formula, system, theory, remark, "ΔG of reaction at 25 °C, 1 bar per gas [eV]", "ΔG of reaction at 400 °C, 1 bar per gas [eV]", "ΔG of reaction at 900 °C, 1 bar per gas [eV]"
SnO2 (amorphous), "reaction Sn-O + H2 → Sn-H + H-O of one molecule with one Sn-O bond, attack on the Sn of one SnO5 unit, at a 1.93 Å bond selected for a low-lying TS and product, leaving O shared by 2 Sn at an angle of 128°", r2SCAN+rVV10, this method missed its lab check on reaction energies; a learned potential made the glass; the search is unsure in glasses with a metal; reducing the cations instead may be far more favourable; the attacked bond doesn't fully break, -0.24, 0.24, 0.88